Q: What does r2SCAN give for a Ga atom (bonded to 5 O; to 4 O without the defect; 3.98 Å from the defect) at an O vacancy (charge 0; the missing O was bonded to 3 Ga; nearest metals Ga at 1.4 Å, Ga at 1.6 Å, Ga at 2.3 Å, In at 3.2 Å and In at 3.7 Å) in amorphous In-Ga-O with In:Ga = 1:2 (remark: not checked against measurements; a learned potential made the glass; includes a lasting rearrangement of the glass; with the core hole its sign may differ)?
A: The Ga 1s XPS binding energy shift (initial-state approximation) referenced to the mean of all Ga sites in the defect-free film is 0.36 eV and the initial-state contribution to the Ga 1s binding energy shift, referenced to the same atom with no defect present is -0.15 eV.

Task: estimate the r2SCAN+rVV10 on rev-vdW-DF2 geometries result for an ordered monolayer of the alcohol C12H26O (R-OH → RO* + ½ H2, R = dodecyl) on Au(111) (clean surface) (molecules packed at 4.58 per nm², 1 to a cell) (remark: not checked against measurements; without the herringbone reconstruction).
Answer: energy of reaction per attached molecule starting from the unfunctionalised substrate and the gas (negative if downhill) -0.19 eV and work function of the surface without the monolayer 5.25 eV

Task: estimate the r2SCAN+rVV10 result for the band of the umbrella of CH3 bonded to Si (3 modes per cell) at the reacting site before the step O-H* + HfCl4 → O-HfCl3* + HCl on (101)-oriented α-cristobalite SiO₂ with 2.4 O–TMS and 2.4 OH surface groups per 100 Å² (1.6 nm² surface cell) (remark: such values missed their lab check in r2SCAN+rVV10; one of several forms of this termination).
Answer: harmonic vibrational frequency of the band's lowest mode 1266 1/cm and position of the band's highest-lying mode in the harmonic approximation 1272 1/cm

Task: estimate the rev-vdW-DF2 result for substitutional S at the Mo site 4.6 Å below the Mo/Si-terminated (110) surface of tetragonal MoSi₂ (relaxed S position: off-site).
Answer: S height above the topmost atoms of the clean surface -4.05 Å, shift of S from its lattice site 0.89 Å, minimum S–Si interatomic distance 2.28 Å, minimum S–Mo interatomic distance 2.56 Å, Bader charge on S -1.28 e and max. host atom displacement 0.34 Å

Task: estimate the harmonic transition-state theory on RPBE//rev-vdW-DF2 result for the reaction CO* → C* + O* on Si-terminated tetragonal WSi2(112) precovered with 9.6 CO per nm² (supercell area of 1.24 nm²) (remark: the layer has a lower arrangement that the search missed; the surface itself rearranges; the search may have missed a lower arrangement of the layer; may include a further rebuilding of the surface; the layer is metastable).
Answer: log10 of the reactive sticking coefficient at 300 °C, neglecting site blocking by the layer -20.0

Task: estimate the r2SCAN+rVV10 result for a free-standing (111) film of 5 cation layers cut from monoclinic (P21/c) ZrO2 (with 3 HCl taken up on each face per 49 Å² cell) (remark: not checked against measurements).
Answer: diagonal component of the surface stress tensor along the 7.33 Å cell edge (tension positive) -0.96 N/m, transverse surface stress (90° to the 7.33 Å cell axis, tensile > 0) -2.03 N/m and absolute shear surface stress along the 7.33 Å lattice vector 1.10 N/m

Task: estimate the PW6B95-D3(BJ)//ωB97X-D3(BJ) result for the gas-phase protolysis TaBr2I3 + HI → TaBrI4 + HBr (remark: the same calculation in ωB97M-V missed its lab check on activation energies).
Answer: Δ‡H at 298 K (singlet PES, referenced to separated reactants) 16.1 kJ/mol

Q: What does r2SCAN ΔSCF on r2SCAN+rVV10 geometries give for a C atom (in C5H5Ru; bonded to H, 2 C and Ru; one of 5 alike) of reacted RuCp2 (split into C5H5Ru (on Rh) and C5H5 (on Rh)) on bare Rh(111) (coverage 1.01 per nm²) (remark: not checked against measurements; other products may be lower)?
A: The EB(C 1s) + Φ(adsorbate-free surface) − EB(C 1s, C bonded to H, 2 C and Ru in RuCp2 gas) is -0.45 eV, the initial-state part of the C 1s shift (relative to C bonded to H, 2 C and Ru in gaseous RuCp2, after adding the adsorbate-free surface's work function) is 1.78 eV and the final-state (screening) part of the C 1s shift (relative to C bonded to H, 2 C and Ru in gaseous RuCp2, after adding the adsorbate-free surface's work function) is -2.23 eV.

Task: estimate the PBEsol result for Mg replacing Si at the coincidence-lattice interface between Si-terminated CoSi₂(111) and Ta-terminated TaN(0001) in the WC structure (interfacial solute density of one atom per 0.86 nm², 7:12 surface cells in coincidence at 10.9°, TaN side strained by -2.2% and -2.2%) (remark: the same calculation in r2SCAN missed its lab check; an idealized interface, with no sites tried inside the TaN; the conductor would break within itself first).
Answer: Rice-Wang strengthening energy per solute atom (positive = strengthening, negative = embrittling), solute remaining on the CoSi₂ surface -0.20 eV

Task: estimate the r2SCAN result for Si on Ga's site next to a vacancy of Ga in wurtzite GaN (P63mc) (in its lowest form at each charge) (remark: the spin is unsure; not checked against measurements).
Answer: defect relaxation volume for q = 0 -3.5 Å³, formation energy sensitivity to equibiaxial tensile strain in the (001) plane for the defect with charge 0, ∂E_form/∂ε 38 meV/%, minimum ∂E_form/∂ε over orientations, uniaxial tension along [100] with lateral relaxation, charge state 0 -21 meV/% and strain derivative of the defect formation energy for uniaxial stress along [100] (tensile strain positive), charge state 0, maximum over defect orientations 41 meV/%

Q: What does r2SCAN+rVV10 give for the band of the antisymmetric deformation of CH3 bonded to N (mixed with the umbrella of CH3 bonded to N; the higher in wavenumber of 2 such; 15 modes per cell) at the reacting site after the step Ti(NMe2)4 → Ti(NMe2)3* + NMe2* on bare (0001)-oriented Ru (1.0 nm² surface cell) (remark: not checked against measurements; the product may have lower forms)?
A: The IR intensity per cell with the field normal to the surface is 11 km/mol.

Task: estimate the LAK ΔSCF on r2SCAN geometries result for an O atom (of a hydroxyl; neighbours Ga at 1.87 Å (which has 4 O), Zn at 2.01 Å (4 O), Zn at 2.19 Å (5 O); H at 1.027 Å; 1.03 Å from the defect) at interstitial H (charge -1; as a hydroxyl; nearest metals Ga at 2.4 Å, Zn at 2.5 Å, Zn at 2.5 Å, Ga at 2.6 Å and Ga at 2.7 Å) in amorphous Ga-Zn-O with Ga:Zn = 5:1 (remark: a learned potential made the glass; metals trap two of the electrons; includes a lasting rearrangement of the glass; without the cell's charged background, about 0.2 eV higher per unit of positive charge).
Answer: O 1s core-level binding energy shift relative to the O average in the defect-free film 1.09 eV

Q: What does HSE06+D3(BJ) give for a Mo vacancy near the amorphous HfO₂/monolayer MoS₂ interface (3.0 Å into monolayer MoS₂ from interface 1, site bonded to 6 S) (remark: one site in one model; includes a wider rearrangement of the stack; the carrier is trapped on other atoms nearby; not converged with the cell's size; this method missed its lab check)?
A: The vertical +4→+3 CTL above the VBM of 1L MoS₂ is 0.32 eV, the relaxation energy after the vertical transition from charge +4 to +3 is 0.15 eV, the vertical +3→+4 CTL above the VBM of 1L MoS₂ is -0.13 eV, the relaxation energy after the vertical transition from charge +3 to +4 is 0.29 eV and the 1D configuration coordinate offset ΔQ, charge states +4/+3 is 3.1 amu^½ Å.

Q: What does HSE06 ΔSCF on r2SCAN+rVV10 geometries give for a Cl atom (bonded to 3 Zn of the surface) of reacted SiMe3Cl (split into C3H9FSi (with F from the slab, with no bond to the surface) and Cl (on Zn)) on fluorinated wurtzite ZnO(0001), with 5.6 bridging F per nm² (adsorbate coverage of 0.92 per nm²) (remark: not checked against measurements; the slab has an unscreened polarization field; other products may be lower)?
A: The Cl 2p3/2 binding energy shift relative to Cl bonded to Si in gas-phase trimethylchlorosilane is -0.99 eV.

Q: What does r2SCAN give for an O atom (bonded to 4 In; 3.50 Å from the defect) at interstitial H (charge -1; as H on metal; nearest metals In at 1.9 Å, In at 2.2 Å, Ga at 2.9 Å, Zn at 2.9 Å and In at 3.1 Å) in a-In–Ga–Zn–O with cation ratio In:Ga:Zn = 10:1:1 (remark: not checked against measurements; a learned potential made the glass; usually not the lowest form at this charge; without the cell's charged background, about 0.2 eV higher per unit of positive charge; with the core hole its sign may differ)?
A: The O 1s XPS binding energy shift (initial-state approximation) referenced to the mean of all O sites in the defect-free film is 0.20 eV and the initial-state contribution to the O 1s binding energy shift, referenced to the same atom with no defect present is -0.06 eV.

Task: estimate the HISS result for the v_O–Al_Ga pair in monoclinic gallium(III) oxide (with the O site 3-coordinated by Ga (⟨d⟩ = 1.91 Å) and the Ga site 6-coordinated by O (⟨d⟩ = 2.00 Å), net spin moment 0 μ_B at q = +2, 1 μ_B at q = +1, q = +2 metastable) (remark: one charge is never the lowest (negative U); the pair isn't bound at some charges; the host also self-traps holes; such values missed their lab check).
Answer: vertical emission energy for radiative capture of a hole by the defect in charge state +1 1.90 eV

Task: estimate the DD-PBE0 on HSE06 geometries result for B on Si's site next to N on O's site in HfSiO4 (I41/amd) (charge -1, spin 1/2, about Cs symmetry, nucleus: O with 1 Si at 1.62 Å and 2 Hf at 2.11 to 2.25 Å, 2.86 Å from the atom with the most spin, mean of 2 alike).
Answer: ¹⁷O A_iso -2.21 MHz, anisotropic part b of the ¹⁷O hyperfine interaction (A∥ = a_iso + 2b) -1.42 MHz and spin density integrated over the atom's Voronoi cell 0.006 electrons

Task: estimate the harmonic transition-state theory on RPBE//rev-vdW-DF2 result for MoO₂Cl₂* → MoOCl₂* + O* on Mo-precovered, Si-terminated Mo₃Si(110) (17.7 Mo/nm²) (supercell area of 1.35 nm²) (remark: the barrier may be far too high, as the path may not begin at the reactant's lowest pose; may be too fast, as any rise to the separated fragments isn't counted).
Answer: log10 of the reactive sticking coefficient at 300 °C 0.0

Q: What does r2SCAN+rVV10 give for Al on a Si site at the Si-terminated CoSi₂(111)/bilayer graphene coincidence interface (substitution at the most compressed Si site, coverage one solute per 1.10 nm², 3:7 surface-cell coincidence, twist 10.9°, graphene strained 0.1%/0.1%) (remark: not checked against measurements; an idealized interface, with no sites tried inside the graphene)?
A: The E_seg vs. substitutional solute in bulk CoSi₂ (E_seg < 0: segregation favored) is 0.04 eV.

Q: What does DD-r2SCAN + one-dimensional multiphonon theory with HSE06 coupling give for the Li_Zn–Al_Ga pair in IGZO (P2/m) (no cation disorder, net spin moment per supercell 2 μB in charge state +1 and 1 μB in charge state 0) (remark: the pair isn't bound at some charges; from an extrapolated curve; near or past the s-wave limit, so it only shows fast capture; such values missed their lab check badly, and real capture can be far faster)?
A: The σp(T = 300 K) for direct multiphonon capture of a hole at a defect of charge 0 is 2.4e-14 cm².

Task: estimate the transition-state theory on ωB97M-V//r2SCAN+rVV10 with a CCSD(T) cluster correction result for the reaction H(g) + CH3* → CH4(g) (abstraction by a radical) at a surface Si atom at a step's edge on H-precovered 4H-SiC(0001̄) surface with bilayer steps, bare only where the reaction needs open sites (H adsorbed on a neighbouring Si atom, 2.62 nm² slab cell) (remark: r2SCAN+rVV10 missed its lab check on barriers).
Answer: log10(rate/s⁻¹) per free site from the gas at 1 Torr, 1100 °C 1.5, log10(rate/s⁻¹) per free site from the gas at 1 Torr, 1350 °C 2.2 and log10(rate/s⁻¹) per free site from the gas at 1 Torr, 1600 °C 2.6

Task: estimate the RPBE//rev-vdW-DF2 result for F-precovered Mo(321) (10.8 F per nm²) with adsorbed SiH₃SiH₂ (supercell area of 1.11 nm²) (remark: the same calculation in rev-vdW-DF2 missed its lab check on clean surfaces; an adsorbed state may be short-lived).
Answer: energy of formation from SiH₄(g) and H₂(g) 0.16 eV

Task: estimate the ωB97X-D3(BJ) result for the gas-phase protolysis ZnCl2 + CH3CH(CH3)OH → Zn(CH3CH(CH3)O)Cl + HCl.
Answer: entropy of reaction at 298 K and 1 bar -10.4 J/(mol K) and ΣZPE(products) − ΣZPE(reactants) -12.2 kJ/mol

Task: estimate the r2SCAN + one-dimensional multiphonon theory with HSE06 coupling result for a vacancy of In next to a vacancy of O in bixbyite In2O3 (Ia-3) (on the In site with 6 O neighbours at a mean 2.19 Å, net spin 1 μB at charge 0 and 0 μB at charge -1) (remark: one charge is never the lowest (negative U); the host also self-traps holes; from an extrapolated curve; near or past the s-wave limit, so it only shows fast capture; such values missed their lab check badly, and real capture can be far faster).
Answer: σp(T = 300 K) for direct multiphonon capture of a hole at a defect of charge -1 8.3e-14 cm²

Task: estimate the LAK on r2SCAN geometries result for a Ga atom (bonded to 5 O; 3.63 Å from the defect) at interstitial H (charge -1; as a hydroxyl; nearest metals Ga at 2.3 Å, Zn at 2.5 Å, Zn at 3.0 Å, In at 3.2 Å and Zn at 3.4 Å) in a-In–Ga–Zn–O with cation ratio In:Ga:Zn = 1:3:2 (remark: such values missed their lab check; a learned potential made the glass; metals trap two of the electrons, and in HSE06 such forms are almost never as stable as charge +1).
Answer: gallium-71 quadrupolar coupling C_Q -20.3 MHz

Q: What does G0W0@ωB97X-D3(BJ)//ωB97X-D3(BJ) give for gaseous Si(OtBu) (name: (tert-butoxo)silicon) (remark: not checked against measurements)?
A: The binding energy of the occupied level numbered 7 from the HOMO, degenerate sets counted once is 13.0 eV, the binding energy of the occupied level numbered 8 from the HOMO, degenerate sets counted once is 13.5 eV, the binding energy of the occupied level numbered 9 from the HOMO, degenerate sets counted once is 14.1 eV, the binding energy of the occupied level numbered 10 from the HOMO, degenerate sets counted once is 14.5 eV, the binding energy of the occupied level numbered 11 from the HOMO, degenerate sets counted once is 14.8 eV and the binding energy of the occupied level numbered 12 from the HOMO, degenerate sets counted once is 15.8 eV.

Q: What does RPBE//r2SCAN+rVV10 give for the reaction Zn* + F* + Hacnac(g) → Zn(acnac)* + HF(g) (acnac = 4-iminopent-2-en-2-olate) at a top Zn atom (originally bonded to 5 F) on ZnF₂(110) surface (1.65 nm² supercell) (remark: not checked against measurements)?
A: The reaction energy ΔE for taking up the ligand is 0.40 eV.

Q: What does HSE06 on r2SCAN geometries give for Zn₂SnO₄ (P₄₁₂₂), with 6.25% of Zn replaced by Sb (1.5 × 10^21 cm^-3) (neutral dopants periodically arranged on sites of symmetry 2 with 4-fold oxygen coordination, undoped lattice constants from r2SCAN, SOC omitted) (remark: not checked against measurements)?
A: The electron–dopant scattering potential (rms matrix element × cell volume) for states 0.81 Å⁻¹ apart and 1.69 eV from the band edge is 160 eV Å³.

Task: estimate the HSE06 + transition-state theory with a kT/h prefactor result for a near-interface Si dangling bond with three C neighbours in SiO₂ on the polar 4H-SiC surfaces (0.8 Å into the 4H-SiC from interface 1, the Si face, (0001), of 4H-SiC against SiO2, total charge 0, reaction: among the atoms of Si-H + H2S, a step that breaks Si-H and S-H and forms Si-H, Si-S and O-H) (remark: one path at one site in one model; a more direct path may be much lower; not checked against measurements).
Answer: lg(kf/s⁻¹), ZPE-corrected, at 125 °C -4.6, lg(kf/s⁻¹), ZPE-corrected, at 400 °C 2.8, log10 of the backward rate constant in s⁻¹, including ZPE correction, at 125 °C 7.3 and log10 of the backward rate constant in s⁻¹, including ZPE correction, at 400 °C 9.8

Task: estimate the rev-vdW-DF2 on r2SCAN+rVV10 geometries result for one H2 molecule in non-crystalline Y₂O₃ (at one cell's bottleneck, in a ring of 4 Y and 4 O atoms, centred 1.95 Å from the nearest atom of the undisturbed glass, closest contact H to O 1.77 Å) (remark: not checked against measurements; a learned potential made the glass; for the intact gas, which may also react with the glass).
Answer: Ea for permeation (highest transition state on the easiest route through the glass vs. the free gas) 0.72 eV and activation energy for diffusion, from the most stable site to the top of the easiest path through the glass 0.67 eV

Q: What does CCSD(T)//ωB97X-D3(BJ) give for the gas-phase dissociative ionization e⁻ + Si(CH2tBu)Cl3 → SiCl3⁺ + CH2tBu + 2 e⁻ (remark: not checked against measurements)?
A: The thermochemical threshold at 0 K is 11.73 eV.

Task: estimate the r2SCAN on r2SCAN+rVV10 geometries result for a surface W atom (bonded to H and 10 W, and to C of the adsorbate; level with the adsorbate-free surface's top heavy atom; one of 4 alike) beside the adsorbed product of the step ZnEt* → Zn* + Et* (earlier: ZnEt2 dissociates at its bond to Et) on adsorbate-free W (110) facet (adsorbate coverage of 0.88 per nm²) (remark: the product may have lower forms).
Answer: initial-state Bader charge of W (no core hole) 0.11 e, final-state partial charge on W from Bader analysis, including the charge of the core hole -0.46 e and range of initial-state W 4f7/2 core-level shifts among like atoms (max − min) 0.10 eV